Compound; System; Method; Remark; Result
P21/c monoclinic phase of Hf0.25Zr0.75O2 with Ca dopants at 6.25% of cation sites and charge-neutralizing O vacancies at 3.12% of sites; zero stress, one Zr23Hf7Ca2O62 special quasirandom structure (SQS); r2SCAN+rVV10; -; "effective coordination number (ECN) of O 3.4; mean bond length at O sites 2.139 angstrom"
polar orthorhombic (Pca21) Hf0.5Zr0.5O2 with Ga on 12.5% of the cation sites and compensating vacancies on 3.12% of the O sites; clamped to the polar phase's (111) plane at +2% biaxial strain, in its own lowest orientation, one quasi-random Hf14Zr14Ga4O62 cell; r2SCAN+rVV10; the best-oriented polar phase is strongly distorted; "effective coordination number (ECN) of O 3.1; mean bond length at O sites 2.104 angstrom"
Zn0.67Mg0.33O in the flat-layer P6_3/mmc-type hexagonal structure (planarity imposed), cation sites 12.5% occupied by Y and 6.25% vacant for charge neutrality; zero stress, one Zn23Mg16Y6O48 special quasirandom structure (SQS); r2SCAN+rVV10; -; "effective coordination number (ECN) of O 4.3; mean bond length at O sites 2.052 angstrom"
Sc-doped Pbcn Hf0.75Zr0.25O2 (12.5 cat.% Sc) with compensating O vacancies on 3.12% of O sites; zero stress, one Hf21Zr7Sc4O62 special quasirandom structure (SQS); r2SCAN+rVV10; -; "effective coordination number (ECN) of O 2.9; mean bond length at O sites 2.080 angstrom"
antipolar Pbca-ZrO2 with 6.25% of the host cations replaced by yttrium and 6.25% by niobium; +2% biaxial strain relative to the polar phase's (001) plane, lowest-energy orientation for this phase, one Zr28Y2Nb2O64 SQS cell; r2SCAN+rVV10; -; "effective coordination number (ECN) of O 3.4; mean bond length at O sites 2.156 angstrom"
monoclinic (P21/c) Hf0.5Zr0.5O2 with Al on 6.25% of the cation sites and Cl on 3.12% of the anion sites; stress-free, one quasi-random Hf15Zr15Al2O62Cl2 cell; r2SCAN+rVV10; -; "effective coordination number (ECN) of O 3.3; mean bond length at O sites 2.115 angstrom; effective coordination number (ECN) of Cl 2.8; mean bond length at Cl sites 2.392 angstrom"
antipolar orthorhombic (Pbca) Hf0.25Zr0.75O2 with Sc on 6.25% of the cation sites and compensating vacancies on 1.56% of the O sites; stress-free, one quasi-random Zr23Hf7Sc2O63 cell; r2SCAN+rVV10; -; "effective coordination number (ECN) of O 3.4; mean bond length at O sites 2.140 angstrom"
cerium-doped Hf0.5Zr0.5O2, antipolar orthorhombic phase (Pbca), dopant concentration 6.25% of cation sites; +3% biaxial strain relative to the polar phase's (001) plane, lowest-energy orientation for this phase, one Hf15Zr15Ce2O64 SQS cell; r2SCAN+rVV10; -; "effective coordination number (ECN) of O 3.4; mean bond length at O sites 2.168 angstrom"
antipolar orthorhombic (Pbca) Hf0.25Zr0.75O2 with Mg on 6.25% of the cation sites and compensating vacancies on 3.12% of the O sites; stress-free, one quasi-random Zr23Hf7Mg2O62 cell; r2SCAN+rVV10; -; "effective coordination number (ECN) of O 3.4; mean bond length at O sites 2.137 angstrom"
P21/c monoclinic phase of Hf0.75Zr0.25O2 with Ba dopants at 6.25% of cation sites and charge-neutralizing O vacancies at 3.12% of sites; zero stress, one Hf23Zr7Ba2O62 special quasirandom structure (SQS); r2SCAN+rVV10; -; "effective coordination number (ECN) of O 3.3; mean bond length at O sites 2.128 angstrom"
zinc blende ZnO co-doped with 16.7% Li and 16.7% Al on the cation sites; zero stress, one Zn32Li8Al8O48 special quasirandom structure (SQS); r2SCAN+rVV10; -; "effective coordination number (ECN) of O 3.7; mean bond length at O sites 1.908 angstrom"